Simulation summary

Compound, Case, Functional, Strain energy per atom [meV per atom], avg. in-plane stress (+ = tension) [GPa]
B4 magnesium selenide, -3% biaxial strain in the (10-10) plane, r2SCAN, 10.54, -2.128
cuprite dicopper oxide, +1.5% biaxial strain in the (111) plane, r2SCAN, 0.733, 0.615